First-principles data

At the LDA level, Sc₂PN (P4/mmm, no. 123) (remark: doubtful: the cell and its end members may not have kept one structure) shows a mixing energy relative to ScN and ScP in the Fm3̄m structure of 410.4 meV/atom. According to PET-OMat-S (machine-learned potential), Sc₄P₃N (Pm3̄m, no. 221) (remark: doubtful: the cell and its end members may not have kept one structure) has a mixing energy relative to ScN and ScP in the Fm3̄m structure of 257.9 meV/atom. According to r2SCAN, Sc₄PN₃ (Pm3̄m, no. 221) (remark: doubtful: the cell and its end members may not have kept one structure) has a mixing energy relative to ScN and ScP in the Fm3̄m structure of 378.0 meV/atom.